Simulation summary

Compound; Symmetry; Functional; Result
K2NaBr3; Immm; PBEsol; mean electron mass 0.35 m_e
Au2AgZn; R-3m; LDA; energy of formation -0.1 eV/atom